First-principles data

Task: estimate the r²SCAN+rVV10 result for a C atom (bonded to 3 H and C; C-C 1.52 Å; one of 8 alike) of intact adsorbed Ta(NtBu)(NEt2)3 on clean α-Al₂O₃(0001) (coverage 0.73 per nm²) (remark: partly dissociated, with a bond stretched by over 18%).
Answer: C–H bond length 1.09 Å and height above the topmost non-hydrogen atom of the adsorbate-free surface 4.3 Å